Calculated properties

When a neutral Si monovacancy (V_Si) (site 2 of 3) in ordered TiSi0.75Ge0.25 [No. 10] (32-site supercell, all Δμ = 0 relative to the elemental phases) is calculated with PBEsol, the formation energy is 2.1 eV.
We ran r2SCAN on neutral P on the Al site (P_Al) (next to 4 As) in Al3PAs2 [No. 119] (30-site supercell, all Δμ = 0 relative to the elemental phases) and found that its formation energy is 3.2 eV.
When a neutral Si vacancy (site 3 of 3) in Nb3WSi8 [Immm] (36-atom cell, from the pure elements) is calculated with r2SCAN, the formation energy is 3.0 eV.
When a neutral As-on-P antisite (site 5 of 5) in B6P5As [Cm] (36-atom cell, from the pure elements) is calculated with SCAN (remark: doubtful: it includes the strain energy of another functional's geometry), the formation energy is 0.9 eV.
We ran PBEsol on a neutral In monovacancy (V_In) in zinc blende indium(III) arsenide [No. 216] (in the arsenic-rich limit, using a cell of 32 atoms) and found that its formation energy is 3.0 eV.
We ran WC on a neutral Si vacancy (7-fold site) in FePdSi4 [R-3m] (24-atom cell, from the pure elements) (remark: doubtful: it includes the strain energy of another functional's geometry) and found that its formation energy is 1.5 eV.
When a neutral Ge vacancy in Ge3Si3N8 [P-6] (42-atom cell, from the pure elements) is calculated with r2SCAN (remark: doubtful: it includes the strain energy of another functional's geometry), the formation energy is 9.1 eV.
We ran r2SCAN+rVV10 on a neutral Si monovacancy (V_Si) (site 5 of 5) in ordered Sn0.375Si0.625 [No. 160] (in the silicon-rich limit, using a cell of 32 atoms) (remark: doubtful: it includes the strain energy of another functional's geometry) and found that its formation energy is 1.8 eV.
When neutral Li at an interstitial site (Li_i) in HfWO5 [No. 26] (28-site supercell, all Δμ = 0 relative to the elemental phases) is calculated with PBEsol, the formation energy is -0.8 eV.
When a neutral K vacancy (next to 2 Cl and 4 I) in K4I3Cl [Pm-3m] (32-atom cell, from the pure elements) is calculated with SevenNet-0 (machine-learned potential), the formation energy is 2.3 eV.
When a neutral Si vacancy (site 7 of 9) in GeSi3 [P3m1] (48-atom cell, Si-rich) is calculated with SevenNet-l3i5 (machine-learned potential), the formation energy is 2.3 eV.
We ran PBE on a neutral Te vacancy in Zn4SSeTe2 [Amm2] (32-atom cell, from the pure elements) and found that its formation energy is 2.9 eV.
When a neutral W monovacancy (V_W) in WMoC [No. 156] (27-site supercell, all Δμ = 0 relative to the elemental phases) is calculated with PET-OMat-S (machine-learned potential), the formation energy is 2.2 eV.
We ran PBEsol on a neutral Ga vacancy (site 1 of 4) in InGa2N3 [Cm] (24-atom cell, from the pure elements) and found that its formation energy is 7.6 eV.
We ran LDA on neutral Si on the Ti site (Si_Ti) in titanium orthosilicate [No. 216] (24-site supercell, all Δμ = 0 relative to the elemental phases) and found that its formation energy is 1.3 eV.
When a neutral N monovacancy (V_N) in gamma-germanium(IV) nitride (in the nitrogen-rich limit, using a cell of 28 atoms) is calculated with PET-MAD-S 1.6 (machine-learned potential), the formation energy is 2.2 eV.
When a neutral Al vacancy in InAlSb2 [P3m1] (36-atom cell, from the pure elements) is calculated with PET-OMat-S (machine-learned potential), the formation energy is 2.1 eV.
We ran PET-MAD-S 1.6 (machine-learned potential) on neutral N at an interstitial site (N_i) in ThPt2Si2 [No. 71] (biaxially strained by -1.2% in the (100) plane, supercell of 25 atoms, pure-element chemical potentials) and found that its formation energy is 0.7 eV.
When neutral Ge on the Si site (Ge_Si) (site 4 of 5) in ordered Sn0.0625Ge0.0625Si0.875 [No. 111] (32-site supercell, all Δμ = 0 relative to the elemental phases) is calculated with PBEsol, the formation energy is 0.0 eV.
We ran PET-OMAD-S (machine-learned potential) on neutral Ag on the Pt site (Ag_Pt) in PtAgCu3 [No. 160] (35-site supercell, all Δμ = 0 relative to the elemental phases) and found that its formation energy is 0.6 eV.
When a neutral Pb monovacancy (V_Pb) in PbSnSSe [No. 25] (32-site supercell, all Δμ = 0 relative to the elemental phases) is calculated with optB88-vdW (remark: doubtful: it includes the strain energy of another functional's geometry), the formation energy is 1.7 eV.
We ran PBEsol on a neutral S-on-Re antisite in ReSTe [I-4m2] (24-atom cell, from the pure elements) (remark: doubtful: it includes the strain energy of another functional's geometry) and found that its formation energy is 2.3 eV.
We ran MS2 on neutral C on the Ge site (C_Ge) (site 1 of 2) in Si2CGe [No. 156] (32-site supercell, all Δμ = 0 relative to the elemental phases) (remark: doubtful: it includes the strain energy of another functional's geometry) and found that its formation energy is -0.9 eV.
When a neutral N vacancy (site 1 of 2) in Hf4CN3 [R-3m] (32-atom cell, from the pure elements) is calculated with SCAN (remark: doubtful: it includes the strain energy of another functional's geometry), the formation energy is 3.6 eV.